- clean Mo(110) surface, MoO2Cl2 adsorbed on a full inhibitor layer of 3-hexyne (bound by hexyne → C6H9* + ½ H2; 3.3 per nm²), 1.54 nm² cell: transition-state theory on r²SCAN+rVV10 (remark: not checked against measurements; the adsorbed precursor is ionized, so this holds only at about one per cell; with estimated vibrations) Arrhenius desorption activation energy of the intact molecule at 400 °C 0.53 eV, log10 of the pre-exponential for desorption of the adsorbed molecule without reaction, in s⁻¹, at 400 °C 16.4, decadic logarithm of the molecular desorption rate constant in s⁻¹ at 250 °C 11.3, decadic logarithm of the molecular desorption rate constant in s⁻¹ at 400 °C 12.4, decadic logarithm of the molecular desorption rate constant in s⁻¹ at 550 °C 13.1
- gaseous HfMe3: PBE0-D3(BJ) electric dipole moment 0.20 D, energy of the highest occupied molecular orbital -4.67 eV, calculated HOMO-LUMO energy gap 3.31 eV, zero-point energy (ZPE) 263.0 kJ mol⁻¹, standard molar entropy S°_m(298 K) 395 J/(mol K), wavenumber of the strongest IR-active mode in the harmonic approximation 1161 cm^-1